| Crystal | Case | Method | Remark | Average high-frequency dielectric constant ε_∞ |
|---|---|---|---|---|
| monoclinic (P21/c) ZrO2 with Ge on 6.25% of the cation sites and Ti on 6.25% of the cation sites | stress-free, one quasi-random Zr28Ge2Ti2O64 cell | HSE06 hybrid DFT | not checked against measurements | 4.56 |